Calculated properties

HfSiO4 (space group I41/amd, No. 141), interstitial In, in the lowest form on its migration path by HSE06 (remark: a rival form or path lies close; not checked against measurements) → lowest principal value of the elastic dipole (positive if it expands the crystal) (charge +1, Fermi level at the valence band top) 14.5 eV, middle principal value of the elastic dipole (positive if it expands the crystal) (charge +1, Fermi level at the valence band top) 21.9 eV, highest principal value of the elastic dipole (positive if it expands the crystal) (charge +1, Fermi level at the valence band top) 40.8 eV
gaseous SnMe(NMe2)3, name: tris(dimethylamido)(methyl)tin by binary-encounter-Bethe (BEB) theory on Hartree-Fock orbitals with an ωB97M-V threshold (remark: this method missed its lab check) → peak total electron-impact ionization cross section 29.9 Å²
the gas-phase abstraction Cu(dmap)2 + OH → Cu(CH3N(CH3)CHCH(CH3)O)(dmap) + H2O, dmap: 1-dimethylamino-2-propoxide by ωB97X-D3(BJ) → Hirshfeld charge on the Cu in the first product 0.47 e, O-H distance (new bond in the second product) 0.96 Å, O-H Mayer bond order (new bond in the second product) 1.00, Hirshfeld charge on the O in the second product -0.33 e
Co (space group P63/mmc, No. 194), (0001) cleavage through a layer of substitutional Hf on Co sites, 4.78 Hf per nm² or 1 per 4 primitive cells of the plane, neutral cell, cut between atomic planes 1.98 Å apart by PBEsol → largest atomic magnetic moment (at a rigid opening of 2.2 Å) 1.81 μB, largest atomic magnetic moment (rigidly separated, far apart) 1.80 μB
the reaction CH3CH2I* → CH3CHI* + H* on Rh(111) precovered with 3.0 PF3 per nm², 1.01 nm² cell by harmonic transition-state theory on optB88-vdW//rev-vdW-DF2 (remark: the same calculation in rev-vdW-DF2 missed its lab check on clean surfaces' barriers; the barrier may be too high, as the path starts above the reactants' lowest state; any barrier to entering the layer is left out; only an estimate, as no saddle converged; may be too fast, as any rise to the separated fragments isn't counted; a reactant or product has no intact minimum; further bonds break past the saddle) → log10 of the reaction probability per collision from the gas (300 °C, if the layer doesn't block it) 0.0
amorphous In-Ga-Zn oxide (In:Ga:Zn = 3:1:2), Zn atom (bonded to 4 O and 1 H; to 4 O without the defect; 1.99 Å from the defect) at an O vacancy with one H 2.8 Å away (charge -1; as H on metal; the missing O was bonded to 1 In, 1 Ga and 2 Zn; the metals nearest to the vacant site are Ga at 1.5 Å, In at 1.8 Å, Zn at 2.7 Å, Zn at 2.9 Å and Zn at 3.0 Å) by LAK on r2SCAN geometries (remark: such values missed their lab check; a learned potential made the glass; it may ionize in a larger cell; metals trap two of the electrons, and in HSE06 such forms are almost never as stable as charge +1; the sign means little, as η is near 1) → quadrupole coupling C_Q of ⁶⁷Zn 10.1 MHz
wurtzite AlN, pair made of an Al vacancy and S on the N site, net spin 3 μB at charge +1 and 2 μB at charge 0 by HSE06 (remark: the spin is unsure; such energies were too low in their lab check) → vertical emission energy if radiative (electron capture at charge +1) 3.31 eV, vertical photoionization energy (electron release from charge 0) 4.80 eV, vertical emission energy if radiative (hole capture at charge 0) 0.80 eV, vertical photoionization energy (hole release from charge +1) 2.29 eV
interstitial O near the interfaces of the Si(001)/SiO2/Hf0.5Zr0.5O2 stack, 2.8 Å into the amorphous Hf0.5Zr0.5O2 from interface 2, the first interface of SiO2 with Hf0.5Zr0.5O2, bonded to 2 Hf + 1 Zr at charge -2 by r2SCAN (remark: one site in one model; shallow levels aren't counted; the defect moves or rebonds away from this site) → stable charge across the gap of Si -2 e
bare (101) surface of anatase TiO2, F atom (bonded to Si, and to Ti of the surface; one of 2 alike) of intact adsorbed SiF4, coverage 0.86 per nm² by r2SCAN ΔSCF on r2SCAN+rVV10 geometries (remark: its lab check passed, but had no case like this; at best metastable, as a reacted form is lower) → core-level F 1s binding energy (from the vacuum level of the adsorbate-free surface, calibrated to one measured line) 691.34 eV
Cl adsorbed on clean GaN(10-10), coverage 8.1 nm⁻², 0.99 nm² cell by RPBE//r2SCAN+rVV10 (remark: a rebuilt layer, which a real surface needn't reach) → shift of the vacuum level from the unmodified surface (against the potential deep in the slab) 2.07 eV
monoclinic HfO2, pair made of Ca on the Hf site and C on the O site, charge 0, spin 1, on the O site with 3 Hf at a mean 2.08 Å, about C1 symmetry, nucleus: O with 3 Hf at 2.02 to 2.10 Å, 2.67 Å from the atom with the most spin by r2SCAN on HSE06 geometries (remark: the sign means little, as η is near 1) → quadrupole coupling eQVzz/h of ¹⁷O -0.67 MHz
aqueous cleavage of the Si-Si bond of Si(OH)3-SiH2PH2 (a cluster model of phosphorus-doped silicon) by F⁻, 3 further explicit waters, etchant at 1 mol/L, an alternative to the lowest path found, associative path by DLPNO-CCSD(T)/CBS//B3LYP-D4 plus ωB97M-V/SMD solvation (remark: this method missed its lab check) → Gibbs energy barrier at 25 °C (largest rise from the reactants or any minimum reached first) 52.1 kJ/mol